DFT results

Formula & Symmetry & System & Theory & Remark & Result & experimental value \\
\hline
Au1 Ir2 Ti1 & #123 & in the TiIr2Cu lattice & HSE12 & - & calculated band-gap energy 0.0 eV & - \\
Al1 Nb1 W10 & #2 & - & HISS & - & calculated band-gap energy 0.0 eV & - \\
ordered NaBr0.25Cl0.75 & #38 & - & HSE06 & doubtful & hole effective mass (harmonic mean over directions) 2.505 m0 & - \\
MgZnSe2 & R3m & at 1.5 GPa & DD-r2SCANH & - & calculated band-gap energy 3.4 eV & - \\
Co1 Mn5 Pt2 & #139 & - & GGA-PBEsol & doubtful & magnetic moment per atom 0.5 Bohr magnetons per atom & - \\
Bi1 In1 S3 & #36 & - & r2SCAN+D3(BJ)-ATM+SOC & - & hole effective mass (harmonic mean over directions) 0.757 m0 & - \\
Cu3 Mo1 Ti4 & #123 & - & EAM (force field) & - & volume 15 A^3/atom & - \\
Bi1 Cl2 Sc1 Se2 & #8 & - & rVV10 & - & formation energy from the elements -1.4 eV/atom & - \\
Cl4 Li1 Y1 & #12 & +2% [010] uniaxial strain & r2SCAN+D3(BJ)-ATM & - & volume 25 A^3/atom & - \\
Br3 Cl1 K2 Pd1 & #38 & - & r2SCAN+SOC & - & formation energy from the elements -1.5 eV/atom & - \\
ordered CdS0.25Te0.75 & #156 & - & GGA-PBEsol & - & calculated band-gap energy 0.2 eV & - \\
Ba2LaAsO6 & Fm-3m & - & HSE06 & - & calculated band-gap energy 5.6 eV & - \\
FePbF6 & R-3 & on the lattice of FeSnF6 & GGA-PBEsol & - & calculated band-gap energy 0.0 eV & - \\
Hf1 Nb3 Zn4 & #139 & - & r²SCAN & - & N(E) within ~0.2 eV of E_F 0.518 states/eV per atom & - \\
Hf2 Pt1 Sn1 Te8 & #156 & - & rVV10 & - & K_0 35 GPa & - \\
Cu3N & Pm-3m & - & LDA & doubtful: the gap is so narrow that the bands may be crossed or inverted & calculated lowest direct bandgap 0.655 eV & Cu3N (Pm-3m): smallest direct gap = 2.15 eV (film, direct, activated reactive evaporation) \\